First-principles data

LDA predicts that Cs2CdGeS4 in I-4 (remark: doubtful: it includes the strain energy of another functional's geometry) has a heat of formation of -0.93 eV per atom.
PBEsol predicts that VBaF6 in R-3 has a mean atomic volume of 13.9 Å3/atom.
HISS+SOC gives the neutral point defect Va_Te in a sheet of SnTeS4 (supercell size: 36 atoms) an ionization energy of 6.73 eV.
PBEsol predicts that HfNb2CN2 in I4mm has a softest optical mode frequency at q = 0 (negative if unstable) of 127.5 cm⁻¹.
r2SCAN predicts that the neutral point defect Fe_Zn in ZnFe4W in F-43m (24-atom supercell, referenced to the pure elements) has a formation energy of -0.16 eV.
HSE06 gives the point defect Pb_Mo (site 2 of 3) in Mo7Nb9 in Pm-3m (substitution level 1/14) a substitutional energy of 0.92 eV.
r2SCAN gives a neutral Sn vacancy (site 1 of 2) in a sheet of MgSn3O4 (32-atom cell) (remark: doubtful) an electron affinity (EA) of 4.42 eV.
PET-OMat-S (machine-learned potential) predicts that the (1 0 1) surface of Ga2Co4Mn2C in I4/mmm (4.2 Å slab) has a surface formation energy of 1.78 J/m2.
r2SCAN predicts that the point defect Re_Ti in titanium disilicide in P3_212 (substitution level 1/9) has a lattice parameter along the a axis of 4.683 angstrom, a unit-cell edge length c of 6.521 angstrom, a ⟨d⟩ from the doped site to its 10 NNs of 2.647 angstrom and a volumetric strain based on volume per atom of -1.508 %.
AM05+SOC gives the point defect Re_Mo in MoHfSb in I4/mmm (doped with 25% rhenium) a density of states within about 0.4 eV of the Fermi energy of 0.458 states/eV per atom.
r2SCAN predicts that the (0 1 0) surface of LuHOSe in P2_1/m (5.8 Å slab) has an electron affinity (EA) of 2.32 eV.
WC predicts that PtRuHfSi2 in I-4m2 (remark: doubtful: it includes the strain energy of another functional's geometry) has a heat of formation of -0.81 eV per atom.
MACE-MPA-0 (machine-learned potential) predicts that Cr3WV2 in Cmmm has a K0 of 292 GPa.
MS-B86bl gives the (1 0 0) surface of Au6Pd2Ta in C2/m (11.7 Å slab) (remark: doubtful) a density of states within about 0.2 eV of the Fermi energy of 0.474 states/eV per atom.
rVV10 predicts that ZnNi2Y in Pmma has a density of states within about 0.4 eV of the Fermi energy of 0.710 states/eV per atom.
HSE06 gives a (110)-oriented slab of Zn4Cr (~13 Å slab cut parallel to {210} of the cubic parent structure, with Ag occupying the outermost Zn sites) a density of states within about 0.2 eV of the Fermi energy of 0.253 states/eV per atom and a spin polarization P close to the Fermi level of -19.33 %.
r2SCAN predicts that ordered TiSi0.5Ge1.5 in C2 has a density of states within about 0.4 eV of the Fermi energy of 0.340 states/eV per atom and an excess enthalpy over a mechanical mixture of Fddd TiSi2 and Fddd TiGe2 of 18.10 meV/atom.
PBEsol predicts that the (0 0 1) surface of AlCu3Ag2 in P2/m (13.1 Å slab) has a surface formation energy of 1.28 J/m2.
HSE03 predicts that the neutral point defect Va_Ir in IrCaSr2 in Pnma (supercell size: 32 atoms) has a density of states within about 0.4 eV of the Fermi energy of 0.547 states/eV per atom.
optB86b-vdW predicts that Fe2VTaP2 in Pmn2_1 (remark: doubtful: it includes the strain energy of another functional's geometry) has a heat of formation of -0.86 eV per atom.
HSE06 gives the point defect S_Se in Al2MgSe4 in P-42m (substitution level 1/16) a calculated largest Eg near the Fermi energy of 3.042 eV and a calculated E_LUMO − E_HOMO of 3.042 eV.
HSE06 predicts that the neutral point defect Va_Zn (site 3 of 8) in Zn8S5SeTe2 in P3m1 (48-atom supercell, referenced to the pure elements) (remark: doubtful: it includes the strain energy of another functional's geometry) has a formation energy of 3.66 eV.
HSE12 gives Cd substituting for Al in Pt2Al in Pnma (1 in 8) a density of states within about 0.4 eV of the Fermi energy of 0.264 states/eV per atom.
LDA gives the neutral point defect Va_Co (next to 2 Al and 10 Co) in AlCo5 in P-62m (in the aluminum-rich limit, using a cell of 36 atoms) (remark: doubtful: it includes the strain energy of another functional's geometry) a formation energy of 2.14 eV.